* Pb4SnS3Se2 (Imm2, No. 44), (100) facet, 8.4 Å film: HISS+SOC electron affinity χ 3.8 eV
* bismuth telluride (R3m, No. 160), freestanding sheet, 2 layers: rVV10 (remark: doubtful) electron affinity χ 4.8 eV; vs measured: Bi2Te3 (R-3m): electron affinity = 5.2 eV
* Sr2Fe2OSe2F2 (I4/mmm), (100) surface, 4.0 Å film: HSE06 hybrid DFT electron affinity χ 3.3 eV
* CuSnSbSe3 (P2_1/m, No. 11), (001) facet, 8.7 Å film: r2SCAN meta-GGA electron affinity χ 4.0 eV
* Pb4O2SBr2 (C2/m, No. 12), freestanding sheet, 1 layer: HSE06 hybrid DFT electron affinity χ 3.4 eV
* CsZnI3 (C2/m, No. 12), (110) facet, 8.2 Å film: r2SCAN meta-GGA electron affinity χ 2.1 eV
* InAl4PAs4 (Cm, No. 8), (010) facet, 8.1 Å film: optB86b-vdW electron affinity χ 4.2 eV
* gallium tantalate (Pna2_1, No. 33), (010) facet, 4.6 Å film: r2SCAN meta-GGA electron affinity χ 4.4 eV
* YClBr2 (C2/m, No. 12), freestanding sheet, 3 layers: r2SCAN+D3(BJ) electron affinity χ 3.4 eV
* Ca3W2N6 (I4/mmm, No. 139), (101) facet, 11.4 Å film: HSE06 hybrid DFT electron affinity χ 3.1 eV
* Cd3S2Te (Imm2, No. 44), (100) facet, 6.4 Å film: EV93 electron affinity χ 3.4 eV
* SrScCuSeTe2 (Cmcm), (110) surface, 7.9 Å film: DFT (PBEsol) electron affinity χ 3.7 eV